DFT results

With PBEsol, we obtain for CrNb2Ru [P4/mmm] an elastic constant C13 of 154.4 GPa, an elastic constant C33 of 435.2 GPa, an elastic constant C44 of 64.20 GPa, a Poisson's ratio (Hill average) of 0.337, a longitudinal speed of sound in a polycrystal of 6.204 km/s and a transverse speed of sound in a polycrystal of 3.076 km/s. With PBEsol, we obtain for IrPtRh2 [R-3m] an elastic constant C13 of 176.1 GPa, an elastic constant C33 of 566.9 GPa, an elastic constant C44 of 137.6 GPa, a Poisson's ratio (Hill average) of 0.278, a longitudinal speed of sound in a polycrystal of 5.507 km/s and a transverse speed of sound in a polycrystal of 3.053 km/s. Calculations on BaO4Sn3 [P-62c] with PBEsol yield an elastic constant C13 of 20.72 GPa, an elastic constant C33 of 128.4 GPa, an elastic constant C44 of 32.19 GPa and a Poisson's ratio (Hill average) of 0.277. With PBEsol, we obtain for AlTa2W [P4/mmm] an elastic constant C13 of 153.6 GPa, an elastic constant C33 of 311.7 GPa, an elastic constant C44 of 111.8 GPa, a Poisson's ratio (Hill average) of 0.308, a longitudinal speed of sound in a polycrystal of 4.786 km/s and a transverse speed of sound in a polycrystal of 2.522 km/s. Calculations on Co2FeNi2 [I4mm] with PBEsol yield an elastic constant C13 of 180.5 GPa, an elastic constant C33 of 321.6 GPa, an elastic constant C44 of 147.5 GPa, a largest spin moment on one atom of 2.514 μB, a Poisson's ratio (Hill average) of 0.295 and a longitudinal speed of sound in a polycrystal of 6.284 km/s. With PBEsol, we obtain for BaBiLi [P6_3/mmc] an elastic constant C13 of 18.95 GPa, an elastic constant C33 of 39.71 GPa, an elastic constant C44 of 25.78 GPa, a Poisson's ratio (Hill average) of 0.193, a longitudinal speed of sound in a polycrystal of 3.153 km/s and a transverse speed of sound in a polycrystal of 1.946 km/s. With LDA, we obtain for Cl6KLiPd [P312] an elastic constant C13 of 18.94 GPa, an elastic constant C33 of 24.27 GPa, an elastic constant C44 of 11.71 GPa, a Poisson's ratio (Hill average) of 0.349, a longitudinal speed of sound in a polycrystal of 3.449 km/s and a transverse speed of sound in a polycrystal of 1.661 km/s. Calculations on Co2Ir [P-6m2] with PBEsol (remark: not the ground state) yield an elastic constant C13 of 141.7 GPa, an elastic constant C33 of 412.2 GPa, an elastic constant C44 of 113.8 GPa, a largest spin moment on one atom of 1.714 μB, a Poisson's ratio (Hill average) of 0.278 and a longitudinal speed of sound in a polycrystal of 5.538 km/s.